[r²SCAN] Ba2Pd5Au5 (Pmmm): per-atom electron population of the occupied Ba(5p) states = 6.0, occupied Ba 5p band centre relative to E_F = -13.22 eV, per-atom electron population of the occupied Pd(4d) states = 9.5, occupied Pd 4d band centre relative to E_F = -2.05 eV, per-atom electron population of the occupied Au(5d) states = 9.8, occupied Au 5d band centre relative to E_F = -4.12 eV
[r²SCAN] beta-Na3PS4: per-atom electron population of the occupied P(3p) states = 2.8, per-atom electron population of the occupied S(3p) states = 4.8, centre of gravity of the occupied S 3p states with respect to the top of the valence band = -2.07 eV
[r²SCAN] SnNiY2 (P21/m, #11): per-atom electron population of the occupied Sn(5p) states = 3.3, occupied Sn 5p band centre relative to E_F = -2.24 eV
[r²SCAN] Ti4Cr2In3C3 (C2/c): per-atom electron population of the occupied In(5p) states = 2.3, occupied In 5p band centre relative to E_F = -3.26 eV, per-atom electron population of the occupied C(2p) states = 3.4, occupied C 2p band centre relative to E_F = -3.88 eV
[r²SCAN] Ru2VGa (Fm-3m): per-atom electron population of the occupied Ru(4d) states = 7.4, occupied Ru 4d band centre relative to E_F = -2.98 eV, per-atom electron population of the occupied V(3d) states = 3.7, occupied V 3d band centre relative to E_F = -2.95 eV, per-atom electron population of the occupied Ga(4s) states = 1.1, occupied Ga 4s band centre relative to E_F = -7.81 eV
[r2SCAN+rVV10] AuGeSb2 (I-42d, #122): per-atom electron population of the occupied Au(5d) states = 9.6, occupied Au 5d band centre relative to E_F = -4.77 eV, per-atom electron population of the occupied Ge(4s) states = 1.5, occupied Ge 4s band centre relative to E_F = -9.04 eV, per-atom electron population of the occupied Ge(4p) states = 2.6, occupied Ge 4p band centre relative to E_F = -3.84 eV
[r²SCAN] ScHf4P5 (R-3m): per-atom electron population of the occupied Sc(3d) states = 1.9, occupied Sc 3d band centre relative to E_F = -3.44 eV, per-atom electron population of the occupied Hf(5d) states = 3.1, per-atom electron population of the occupied P(3p) states = 3.9, occupied P 3p band centre relative to E_F = -4.29 eV
[r²SCAN] MnScN2 (C2/m): per-atom electron population of the occupied Mn(3d) states = 5.1, centre of gravity of the occupied Mn 3d states with respect to the top of the valence band = -3.36 eV, per-atom electron population of the occupied Sc(3d) states = 1.4, centre of gravity of the occupied Sc 3d states with respect to the top of the valence band = -3.82 eV, per-atom electron population of the occupied N(2p) states = 4.3, centre of gravity of the occupied N 2p states with respect to the top of the valence band = -3.81 eV
[r²SCAN] SnInMgLa (Pmmm, #47): per-atom electron population of the occupied In(5p) states = 2.1, occupied In 5p band centre relative to E_F = -2.15 eV, per-atom electron population of the occupied Sn(5s) states = 1.4, occupied Sn 5s band centre relative to E_F = -7.17 eV, per-atom electron population of the occupied Sn(5p) states = 2.8, occupied Sn 5p band centre relative to E_F = -2.22 eV
[r²SCAN] Cu2NiTa (Pmmn, #59): per-atom electron population of the occupied Ta(5d) states = 4.2, occupied Ta 5d band centre relative to E_F = -3.07 eV, per-atom electron population of the occupied Ni(3d) states = 8.8, occupied Ni 3d band centre relative to E_F = -2.37 eV, per-atom electron population of the occupied Cu(3d) states = 9.6, occupied Cu 3d band centre relative to E_F = -3.64 eV
[r²SCAN] Hf4CuAg (P4/mmm): per-atom electron population of the occupied Hf(5d) states = 3.1, occupied Hf 5d band centre relative to E_F = -1.80 eV, per-atom electron population of the occupied Cu(3d) states = 9.6, occupied Cu 3d band centre relative to E_F = -3.51 eV, per-atom electron population of the occupied Ag(4d) states = 9.7, occupied Ag 4d band centre relative to E_F = -5.49 eV
[r²SCAN] NiY4Sb (P21/m, #11): per-atom electron population of the occupied Sb(5p) states = 3.9, occupied Sb 5p band centre relative to E_F = -3.01 eV
[r²SCAN] MgCrTeO6 (P-31c): per-atom electron population of the occupied O(2p) states = 5.0, occupied O 2p band centre relative to E_F = -3.32 eV
[r²SCAN] NaAsTeO5 (P-1): per-atom electron population of the occupied Te(5p) states = 1.8, centre of gravity of the occupied Te 5p states with respect to the top of the valence band = -4.53 eV, per-atom electron population of the occupied O(2p) states = 5.0, centre of gravity of the occupied O 2p states with respect to the top of the valence band = -2.72 eV
[r²SCAN] GaCoHf4 (I422, #97): per-atom electron population of the occupied Hf(5d) states = 3.0, occupied Hf 5d band centre relative to E_F = -1.58 eV, per-atom electron population of the occupied Co(3d) states = 7.8, occupied Co 3d band centre relative to E_F = -2.06 eV, per-atom electron population of the occupied Ga(4s) states = 1.1, occupied Ga 4s band centre relative to E_F = -7.12 eV
[r²SCAN] V4AlC3 MAX phase (P63/mmc): per-atom electron population of the occupied V(3d) states = 3.9, occupied V 3d band centre relative to E_F = -3.25 eV, per-atom electron population of the occupied Al(3p) states = 2.3, occupied Al 3p band centre relative to E_F = -3.58 eV, per-atom electron population of the occupied C(2p) states = 3.3, occupied C 2p band centre relative to E_F = -4.72 eV
[r²SCAN] SnNb4C2S (P-6m2, #187): per-atom electron population of the occupied Nb(4d) states = 4.1, occupied Nb 4d band centre relative to E_F = -3.74 eV, per-atom electron population of the occupied Sn(5s) states = 1.4, occupied Sn 5s band centre relative to E_F = -8.01 eV, per-atom electron population of the occupied Sn(5p) states = 2.7, occupied Sn 5p band centre relative to E_F = -3.61 eV
[r²SCAN] Rh6Mg5Ca (Immm, #71): per-atom electron population of the occupied Rh(4d) states = 8.9, occupied Rh 4d band centre relative to E_F = -1.69 eV
[r²SCAN] SrSnSiO5 (C2/c): per-atom electron population of the occupied O(2p) states = 5.2, centre of gravity of the occupied O 2p states with respect to the top of the valence band = -2.12 eV
[r2SCAN+U+rVV10] Mg3VBr8 (R-3m): per-atom electron population of the occupied V(3d) states = 3.7, centre of gravity of the occupied V 3d states with respect to the top of the valence band = -0.71 eV, per-atom electron population of the occupied Br(4p) states = 5.6, centre of gravity of the occupied Br 4p states with respect to the top of the valence band = -2.95 eV
[r²SCAN] InZn3Au4 (Pmma, #51): per-atom electron population of the occupied Au(5d) states = 9.7, occupied Au 5d band centre relative to E_F = -5.20 eV, per-atom electron population of the occupied Zn(3d) states = 10, occupied Zn 3d band centre relative to E_F = -8.00 eV, per-atom electron population of the occupied In(5s) states = 1.4, occupied In 5s band centre relative to E_F = -6.51 eV
[r2SCAN+rVV10] C11H8CdClN3S (P-1, #2): per-atom electron population of the occupied Cd(4d) states = 10, centre of gravity of the occupied Cd 4d states with respect to the top of the valence band = -6.70 eV, per-atom electron population of the occupied C(2p) states = 2.7, centre of gravity of the occupied C 2p states with respect to the top of the valence band = -5.02 eV, per-atom electron population of the occupied N(2p) states = 3.7, centre of gravity of the occupied N 2p states with respect to the top of the valence band = -3.87 eV
[r2SCAN+rVV10] KPb2C2O6F (P63/mmc, #194): per-atom electron population of the occupied C(2p) states = 1.4, centre of gravity of the occupied C 2p states with respect to the top of the valence band = -5.75 eV, per-atom electron population of the occupied O(2p) states = 4.8, centre of gravity of the occupied O 2p states with respect to the top of the valence band = -3.02 eV, per-atom electron population of the occupied F(2p) states = 5.6, centre of gravity of the occupied F 2p states with respect to the top of the valence band = -3.23 eV
[r²SCAN] GaPdSc (P63/mmc, #194): per-atom electron population of the occupied Sc(3d) states = 1.8, occupied Sc 3d band centre relative to E_F = -2.10 eV, per-atom electron population of the occupied Pd(4d) states = 9.2, occupied Pd 4d band centre relative to E_F = -3.56 eV, per-atom electron population of the occupied Ga(4s) states = 1.2, occupied Ga 4s band centre relative to E_F = -6.62 eV